Ti3W(PO4)6 in R3, C on O's site, site 9b at 0.18 0.72 0.83 by r2SCAN with HSE06 band edges (remark: further charges may be stable) -> (+4/+3) CTL above the VBM 1.27 eV, (+4/+3) CTL below the CBM 2.66 eV, (+3/+2) CTL above the VBM 1.56 eV, (+3/+2) CTL below the CBM 2.37 eV, (+2/+1) CTL above the VBM 2.33 eV, (+2/+1) CTL below the CBM 1.60 eV
InAsSe3 in C2/m, As on In's site, in the growth that favours it most by r2SCAN+rVV10 with HSE06 band edges (remark: further charges may be stable) -> E_f(q = +2, EF = E_VBM) 0.52 eV, E_f(q = +1, EF = E_VBM) 0.13 eV, E_f(q = 0, EF = E_VBM) 0.01 eV